SevenNet-0 (machine-learned potential) run on Mg2ZnO3(001) slab (space group Immm), thickness t = 18.1 Å finished: γ_surf = 1.97 J m-2
PBEsol run on YNbO4(100) slab (space group P21), thickness t = 15.3 Å finished: γ_surf = 1.04 J m-2
revPBE run on SrPbZrTiO6 (space group I-4), (100) surface, 5.7 Å film (remark: doubtful: it includes the strain energy of another functional's geometry) finished: γ_surf = 0.64 J m-2
WC run on AgInTe2(11-20) slab (space group R3m), thickness t = 7.0 Å finished: γ_surf = 0.27 J m-2
PET-OMAD-S (machine-learned potential) run on B2 ScRu(110) slab, thickness t = 6.7 Å finished: γ_surf = 2.07 J m-2
PBE run on RbTlO(100) slab (space group P4/nmm), thickness t = 5.1 Å (remark: doubtful: it includes the strain energy of another functional's geometry) finished: γ_surf = 0.12 J m-2
SevenNet-l3i5 (machine-learned potential) run on Cs2O(11-20) slab (space group R-3m), thickness t = 6.4 Å finished: γ_surf = 0.23 J m-2
PBE run on Pb6S3Se2Te (space group C2/m), (100) surface, 12.8 Å film (remark: doubtful: it includes the strain energy of another functional's geometry) finished: γ_surf = 0.28 J m-2
PBE run on PtCuSn2(010) slab (space group Pnnm), thickness t = 14.3 Å finished: γ_surf = 0.82 J m-2
LDA run on fluorite-type CoSi2(111) slab (space group Fm-3m), thickness t = 9.2 Å (remark: doubtful: it includes the strain energy of another functional's geometry) finished: γ_surf = 1.85 J m-2
PET-OMAD-S (machine-learned potential) run on Li2Ga(010) slab (space group Cmcm), thickness t = 18.7 Å finished: γ_surf = 1.21 J m-2
PBE+D3 run on In2AlSb3(100) slab (space group I-4m2), thickness t = 6.8 Å (remark: doubtful: it includes the strain energy of another functional's geometry) finished: γ_surf = 0.58 J m-2
PBEsol run on CoNiB2(010) slab (space group Amm2), thickness t = 8.6 Å finished: γ_surf = 3.13 J m-2
PET-MAD-S 1.6 (machine-learned potential) run on theta-TaN (space group P-6m2), (11-20) surface, 8.9 Å film finished: γ_surf = 3.32 J m-2
PBEsol run on Zr4CN3 (space group C2/m), (010) surface, 4.8 Å film finished: γ_surf = 2.91 J m-2
revPBE run on rock-salt TiN(001) slab (space group Fm-3m), thickness t = 10.6 Å (remark: doubtful: it includes the strain energy of another functional's geometry) finished: γ_surf = 1.04 J m-2